First-principles data

Ag2ZnPt (P-6m2) was studied in r2SCAN, where its phonon resistivity ρph perpendicular to c at T = 300 K equals 4.771 uOhm cm, its 300 K lattice-scattering resistivity along c equals 8.937 uOhm cm, its e-ph coupling constant equals 0.257 and its mean free path of electrons at 300 K equals 18.58 nm.